First-principles data

| compound | symmetry | case | theory | remark | result |
|---|---|---|---|---|---|
| Si-Ge bond breaking by F⁻(aq) in SiGe modeled as a Si(GeH₃)₂F-GeH₃ cluster | - | 3 additional explicit H₂O, etchant at 1 mol L⁻¹, associative reaction path | LC-ωPBE-D3(BJ)/SMD//B3LYP-D4 | this method missed its lab check; the change with temperature is unreliable; ωB97M-V's barriers for Ge and SiGe are far above those from measured etch rates | log10 of the Eyring rate per bond in s⁻¹ (80 °C, 1 mol/L of etchant) 0.3 |
| F-covered Si(111) with one adatom bound to each topmost Si | - | etch step (*Si)3SiF + H2O(g) → (*Si)3Si(OH) + HF(g) (H2O replacing F), supercell cross-section 1.15 nm² | HSE06-D3(BJ)//r2SCAN+rVV10 with a ωB97M-V cluster correction | not checked against measurements | adsorption energy before reaction (negative if bound) -0.22 eV; reaction energy (from the separated reactants to the separated products) 0.25 eV; reaction energy (from the separated reactants to the adsorbed products, before desorption) 0.08 eV; desorption energy of the gaseous product 0.17 eV |
| wurtzite-type ZnO | - | (0001)-oriented film, 0% biaxial strain | DFT (LDA) | not checked against measurements | longitudinal sound speed along c at open circuit 6.58 km/s |
| amorphous Nb2O5 | - | one H2 molecule, at one cell's bottleneck, in a ring of 6 Nb and 6 O atoms, centred 2.03 Å from the nearest atom of the undisturbed glass, closest contact H to O 2.04 Å | PBE0-D3(BJ) on r2SCAN+rVV10 geometries | not checked against measurements; a learned potential made the glass | barrier to permeation (highest point of the easiest path through the glass, relative to the free gas) 0.75 eV; barrier to diffusion (highest point of the easiest path through the glass, relative to the lowest site) 0.83 eV |
| hydroxylated α-Al₂O₃(0001) termination with 15.3 μ-OH/nm² | - | surface O atom (bonded to H and Al, and to Ta of the adsorbate; donating 2 H bonds to O; 0.4 Å above the adsorbate-free surface's top heavy atom) beside intact adsorbed TaF5, adsorbed at a surface density of 0.73 × 10¹⁴ per cm² | HSE06 ΔSCF on r2SCAN+rVV10 geometries | its lab check passed, but had no case like this; a bond of the surface opens | core-level O 1s binding energy (from the vacuum level of the adsorbate-free surface, calibrated to one measured line) 536.47 eV; core-level O 1s binding-energy shift (relative to the substrate's own line) 2.32 eV |
| amorphous In-Zn oxide (In:Zn = 1:3) | - | O atom (bonded to 1 In and 3 Zn at 1.89 to 2.21 Å), defect-free, quenched sample 2 | HSE06 on r2SCAN geometries | such values missed their lab check; a learned potential made the glass | quadrupole coupling C_Q of ¹⁷O 3.54 MHz |
| GaS monolayer, free-standing, with one top-side S point vacancy and one Pt atom | - | adatom binding site reached from the lower side | r2SCAN+rVV10 | this method missed its lab check | height above the sheet's mid-plane -2.56 Å |
| an extra Ga atom in organosilicate glass (SiCOH) with CH2 as a quarter of its bridges | - | charge +2, Fermi level at mid-gap, mean over cells' lowest sites | PBEsol on r2SCAN geometries | not checked against measurements; the glass is a bond-switching model | solution energy (against bulk Ga) 5.11 eV; solution energy (against a free Ga atom) 2.04 eV |
| intermediate of the gas-phase ligand exchange TaCl5 + Al(N(CH3)2)3 → Ta(N(CH3)2)Cl4 + Al(N(CH3)2)2Cl | - | singlet state, after bond formation but before bond cleavage | PW6B95-D3(BJ)//ωB97X-D3(BJ) | not checked against measurements | enthalpy at 298 K relative to the separated reactants -152.7 kJ/mol |
| a-InGaZnO (In:Ga:Zn = 5:1:3) | - | O atom (bonded to 3 In and 1 Zn at 1.98 to 2.26 Å), quenched sample no. 4, free of defects | DFT (r2SCAN) | such values missed their lab check; a learned potential made the glass | quadrupole coupling C_Q of ¹⁷O 2.40 MHz; field-gradient asymmetry η 0.70 |
| W | Im3̄m | interstitial N at the 1/2⟨111⟩ edge dislocation, b = 1/2⟨111⟩, line direction ⟨112⟩, slip plane (110), defect spacing of 7.7 Å along the line | r2SCAN on PBEsol geometries | this method missed its lab check | binding energy to the dislocation (positive if they attract) 2.23 eV |
| a free-standing (110) film of 8 cation layers cut from monoclinic (P21/c) ZrO2 | - | with 1 HF taken up on each face per 39 Å² cell | one-shot HSE06 on r2SCAN+rVV10 orbitals and geometries | not checked against measurements | surface energy (mean of both faces, relative to the crystal and free HF at 0 K) 0.4 J/m2; energy relative to the bulk monoclinic (P21/c) phase and free HF at 0 K 126.5 meV per cation; energy change from the bare film (per HF taken up, negative if favorable) -2.289 eV |